| formula | space group | case | theory | theoretical bandgap [eV] |
|---|---|---|---|---|
| HfZr2Co3 | P-3m1 | (10-10) surface, 3.8 Å film | HISS | 0.00 |